Calculated properties

Task: estimate the PBE result for the (11-20) surface of wurtzite AlN in P63mc (6.3 Å film).
Answer: surface energy γ 2.2 J/m²

Q: What does PBEsol give for NiPtW(100) in No. 44 (film 5.4 angstroms in thickness)?
A: The surface energy γ is 2.8 J/m².

Q: What does PBE+D3(BJ) give for wurtzite-derived ZnSiN₂(100) (film 10.6 angstroms in thickness) (remark: doubtful: it includes the strain energy of another functional's geometry)?
A: The surface energy γ is 2.5 J/m².

Task: estimate the PBE result for the (110) surface of Rb2ClBr in P4/mmm (11.6 Å film).
Answer: surface energy γ 0.1 J/m²

Task: estimate the PBEsol result for Ni₂B(101) in No. 140 (film 6.4 angstroms in thickness).
Answer: surface energy γ 2.7 J/m²

Task: estimate the r2SCAN result for laurionite-type HPbOBr(100) (film 10.9 angstroms in thickness).
Answer: surface energy γ 0.4 J/m²

Q: What does PBEsol give for PtGe₂(100) in No. 58 (film 8.6 angstroms in thickness)?
A: The surface energy γ is 1.7 J/m².

Task: estimate the PW91 result for SnCuAg₂(100) in No. 11 (film 14.6 angstroms in thickness) (remark: doubtful: it includes the strain energy of another functional's geometry).
Answer: surface energy γ 0.5 J/m²

Q: What does LDA give for FeB-type TiSi(001) in No. 62 (film 5.0 angstroms in thickness) (remark: doubtful: it includes the strain energy of another functional's geometry)?
A: The surface energy γ is 2.9 J/m².

Q: What does PET-OMat-S (machine-learned potential) give for SnCs₂BrCl₅(100) in No. 107 (film 11.1 angstroms in thickness)?
A: The surface energy γ is 0.1 J/m².

Q: What does PBE give for the (100) surface of HfO2 in P42/nmc (10.7 Å film) (remark: doubtful: it includes the strain energy of another functional's geometry)?
A: The surface energy γ is 1.1 J/m².

Task: estimate the MACE-MPA-0 (machine-learned potential) result for the (100) surface of Na2La2Sb2O in Imm2 (11.7 Å film).
Answer: surface energy γ 0.5 J/m²

Task: estimate the PBE+D3(BJ) result for AlBNP(010) in No. 8 (film 6.1 angstroms in thickness) (remark: doubtful: it includes the strain energy of another functional's geometry).
Answer: surface energy γ 1.0 J/m²

As measured, Cd (phase not stated) has a mean surface energy of 0.67 J/m² (573 K).
Task: estimate the RPBE result for hcp Cd(0001) (film 15.9 angstroms in thickness).
Answer: surface energy γ 0.1 J/m²

Task: estimate the LDA result for the (11-20) surface of AuGaTe2 in P3m1 (6.6 Å film).
Answer: surface energy γ 0.3 J/m²

Q: What does PBE give for MoSi(001) in No. 198 (film 7.3 angstroms in thickness)?
A: The surface energy γ is 2.2 J/m².